r2SCAN predicts that In2GaAsBi2 [I-4m2] (remark: without LO-TO splitting) has a highest-frequency Γ mode without LO–TO splitting of 196 cm⁻¹.
HSE06 gives Mn2CoAl [F-43m] (ε_[001] = -0.5%, uniaxial) an average volume per atom of 13.2 Å^3/atom.